Computed values

PBEsol on r2SCAN geometries run on Si(100)-(2×1):H with one H per dimer Si atom, one impact of a neutral 50 eV Ar atom, normal incidence, impact parameter 0.35 Å to H (1.4 Å above the top) and 0.28 Å to Si (at the top), slab at 0 K, at the instant of peak force on the projectile (remark: not checked against measurements; one trajectory, not a mean) finished: relative potential energy (reference: substrate at rest, projectile far from the surface) = 17.49 eV